Calculated properties

DFT-r2SCAN run on Sc3As2Te (P63/mmc) finished: free-carrier plasma frequency = 2.89 eV, square root of the mean-square Fermi velocity = 4.89 ×10⁵ m/s, ρ0λ product = 28.9 ×10⁻¹⁶ Ω m², minimum unscreened plasma frequency = 0.60 eV, maximum plasma frequency = 3.52 eV, best-axis ρλ = 19.6 ×10⁻¹⁶ Ω m²
DFT-r2SCAN run on S1 Se3 Ti3 (P63/m, hexagonal) finished: free-carrier plasma frequency = 1.74 eV, square root of the mean-square Fermi velocity = 2.92 ×10⁵ m/s, ρ0λ product = 50.2 ×10⁻¹⁶ Ω m², minimum unscreened plasma frequency = 1.54 eV, maximum plasma frequency = 1.83 eV, best-axis ρλ = 45.4 ×10⁻¹⁶ Ω m²
DFT-r2SCAN run on Fe1 Ta3 W2 (P4/mmm, tetragonal) finished: free-carrier plasma frequency = 4.93 eV, square root of the mean-square Fermi velocity = 5.59 ×10⁵ m/s, ρ0λ product = 12.3 ×10⁻¹⁶ Ω m², minimum unscreened plasma frequency = 3.95 eV, maximum plasma frequency = 5.35 eV, best-axis ρλ = 10.4 ×10⁻¹⁶ Ω m²
DFT-r2SCAN run on Ba1 S3 Ta1 (Pm-3m, cubic) finished: free-carrier plasma frequency = 4.28 eV, square root of the mean-square Fermi velocity = 8.01 ×10⁵ m/s, ρ0λ product = 21.5 ×10⁻¹⁶ Ω m²
DFT-r2SCAN run on InAl2SnS6 (C2/c) finished: free-carrier plasma frequency = 1.12 eV, square root of the mean-square Fermi velocity = 2.29 ×10⁵ m/s, ρ0λ product = 95.9 ×10⁻¹⁶ Ω m², minimum unscreened plasma frequency = 0.61 eV, maximum plasma frequency = 1.64 eV, best-axis ρλ = 46.8 ×10⁻¹⁶ Ω m²
DFT-r2SCAN run on Se3 Ti2 (P21/m, monoclinic) finished: free-carrier plasma frequency = 1.00 eV, square root of the mean-square Fermi velocity = 1.40 ×10⁵ m/s, ρ0λ product = 76.8 ×10⁻¹⁶ Ω m², minimum unscreened plasma frequency = 0.39 eV, maximum plasma frequency = 1.42 eV, best-axis ρλ = 40.9 ×10⁻¹⁶ Ω m²
DFT-r2SCAN run on Ba2 Cu3 Pd1 Sn4 (P-4m2, tetragonal) finished: free-carrier plasma frequency = 4.49 eV, square root of the mean-square Fermi velocity = 6.34 ×10⁵ m/s, ρ0λ product = 16.3 ×10⁻¹⁶ Ω m², minimum unscreened plasma frequency = 2.56 eV, maximum plasma frequency = 5.20 eV, best-axis ρλ = 12.4 ×10⁻¹⁶ Ω m²
DFT-r2SCAN run on Be1 Ce2 Ni3 Si4 (P-4m2, tetragonal) finished: free-carrier plasma frequency = 2.82 eV, square root of the mean-square Fermi velocity = 3.02 ×10⁵ m/s, ρ0λ product = 19.5 ×10⁻¹⁶ Ω m², minimum unscreened plasma frequency = 1.57 eV, maximum plasma frequency = 3.27 eV, best-axis ρλ = 14.8 ×10⁻¹⁶ Ω m²
DFT-r2SCAN run on As2 La1 Pd2 (P4/nmm, tetragonal) finished: free-carrier plasma frequency = 3.89 eV, square root of the mean-square Fermi velocity = 6.13 ×10⁵ m/s, ρ0λ product = 20.7 ×10⁻¹⁶ Ω m², minimum unscreened plasma frequency = 2.71 eV, maximum plasma frequency = 4.36 eV, best-axis ρλ = 16.1 ×10⁻¹⁶ Ω m²
DFT-r2SCAN run on Ge1 Mn1 Zr1 (P4/nmm, tetragonal) finished: free-carrier plasma frequency = 3.57 eV, square root of the mean-square Fermi velocity = 4.46 ×10⁵ m/s, ρ0λ product = 18.6 ×10⁻¹⁶ Ω m², minimum unscreened plasma frequency = 2.92 eV, maximum plasma frequency = 3.85 eV, best-axis ρλ = 16.1 ×10⁻¹⁶ Ω m²
r2SCAN+rVV10 run on Ag1 Sb4 Te7 (P-3m1, trigonal) finished: free-carrier plasma frequency = 2.02 eV, square root of the mean-square Fermi velocity = 3.66 ×10⁵ m/s, ρ0λ product = 47.8 ×10⁻¹⁶ Ω m², minimum unscreened plasma frequency = 1.39 eV, maximum plasma frequency = 2.27 eV, best-axis ρλ = 39.4 ×10⁻¹⁶ Ω m²
DFT-r2SCAN run on CaNi4P2 (P42/mnm) finished: free-carrier plasma frequency = 3.35 eV, square root of the mean-square Fermi velocity = 2.94 ×10⁵ m/s, ρ0λ product = 14.4 ×10⁻¹⁶ Ω m², minimum unscreened plasma frequency = 3.10 eV, maximum plasma frequency = 3.81 eV, best-axis ρλ = 12.3 ×10⁻¹⁶ Ω m²
DFT-r2SCAN run on YbRhCu (Imma) finished: free-carrier plasma frequency = 2.93 eV, square root of the mean-square Fermi velocity = 1.74 ×10⁵ m/s, ρ0λ product = 12.8 ×10⁻¹⁶ Ω m², minimum unscreened plasma frequency = 2.56 eV, maximum plasma frequency = 3.52 eV, best-axis ρλ = 10.5 ×10⁻¹⁶ Ω m²
DFT-r2SCAN run on Ni2 Sc1 Y1 (Fm-3m, cubic) finished: free-carrier plasma frequency = 6.02 eV, square root of the mean-square Fermi velocity = 6.00 ×10⁵ m/s, ρ0λ product = 8.23 ×10⁻¹⁶ Ω m²
DFT-r2SCAN run on Ni4 P2 Sc1 (P42/mnm, tetragonal) finished: free-carrier plasma frequency = 2.82 eV, square root of the mean-square Fermi velocity = 2.33 ×10⁵ m/s, ρ0λ product = 16.1 ×10⁻¹⁶ Ω m², minimum unscreened plasma frequency = 2.55 eV, maximum plasma frequency = 3.29 eV, best-axis ρλ = 12.1 ×10⁻¹⁶ Ω m²
DFT-r2SCAN run on Ge1 N1 Sr1 (P4/nmm, tetragonal) finished: free-carrier plasma frequency = 5.06 eV, square root of the mean-square Fermi velocity = 9.47 ×10⁵ m/s, ρ0λ product = 19.8 ×10⁻¹⁶ Ω m², minimum unscreened plasma frequency = 1.85 eV, maximum plasma frequency = 6.05 eV, best-axis ρλ = 14.1 ×10⁻¹⁶ Ω m²
DFT-r2SCAN run on Ga2 O1 Sc2 Y2 (I4/mmm, tetragonal) finished: free-carrier plasma frequency = 1.48 eV, square root of the mean-square Fermi velocity = 2.93 ×10⁵ m/s, ρ0λ product = 80.5 ×10⁻¹⁶ Ω m², minimum unscreened plasma frequency = 1.25 eV, maximum plasma frequency = 1.84 eV, best-axis ρλ = 65.3 ×10⁻¹⁶ Ω m²
DFT-r2SCAN run on Al1 Ti1 Zn1 (P-6m2, hexagonal) finished: free-carrier plasma frequency = 3.37 eV, square root of the mean-square Fermi velocity = 4.15 ×10⁵ m/s, ρ0λ product = 18.5 ×10⁻¹⁶ Ω m², minimum unscreened plasma frequency = 2.11 eV, maximum plasma frequency = 5.03 eV, best-axis ρλ = 8.75 ×10⁻¹⁶ Ω m²
DFT-r2SCAN run on Ba1 Ge4 Pt4 (I4/m, tetragonal) finished: free-carrier plasma frequency = 2.60 eV, square root of the mean-square Fermi velocity = 4.21 ×10⁵ m/s, ρ0λ product = 33.4 ×10⁻¹⁶ Ω m², minimum unscreened plasma frequency = 2.49 eV, maximum plasma frequency = 2.81 eV, best-axis ρλ = 28.2 ×10⁻¹⁶ Ω m²
DFT-r2SCAN run on Ag2 Cu1 Zn1 (P4mm, tetragonal) finished: free-carrier plasma frequency = 8.66 eV, square root of the mean-square Fermi velocity = 12.7 ×10⁵ m/s, ρ0λ product = 8.49 ×10⁻¹⁶ Ω m², minimum unscreened plasma frequency = 8.24 eV, maximum plasma frequency = 8.87 eV, best-axis ρλ = 7.98 ×10⁻¹⁶ Ω m²
DFT-r2SCAN run on Cu6 Si2 Zr1 (P4/mmm, tetragonal) finished: free-carrier plasma frequency = 4.85 eV, square root of the mean-square Fermi velocity = 5.73 ×10⁵ m/s, ρ0λ product = 13.1 ×10⁻¹⁶ Ω m², minimum unscreened plasma frequency = 4.79 eV, maximum plasma frequency = 4.97 eV, best-axis ρλ = 12.4 ×10⁻¹⁶ Ω m²
DFT-r2SCAN run on CuAgZn2 (I-4m2) finished: free-carrier plasma frequency = 8.43 eV, square root of the mean-square Fermi velocity = 13.1 ×10⁵ m/s, ρ0λ product = 9.53 ×10⁻¹⁶ Ω m², minimum unscreened plasma frequency = 6.90 eV, maximum plasma frequency = 9.10 eV, best-axis ρλ = 8.47 ×10⁻¹⁶ Ω m²
DFT-r2SCAN run on La1 Pt2 Ti1 Zn1 (I-4m2, tetragonal) finished: free-carrier plasma frequency = 3.29 eV, square root of the mean-square Fermi velocity = 3.04 ×10⁵ m/s, ρ0λ product = 15.4 ×10⁻¹⁶ Ω m², minimum unscreened plasma frequency = 2.17 eV, maximum plasma frequency = 3.73 eV, best-axis ρλ = 12.4 ×10⁻¹⁶ Ω m²
DFT-r2SCAN run on IrPdGe2 (Pmn21) finished: free-carrier plasma frequency = 3.67 eV, square root of the mean-square Fermi velocity = 7.33 ×10⁵ m/s, ρ0λ product = 27.2 ×10⁻¹⁶ Ω m², minimum unscreened plasma frequency = 2.45 eV, maximum plasma frequency = 5.09 eV, best-axis ρλ = 14.6 ×10⁻¹⁶ Ω m²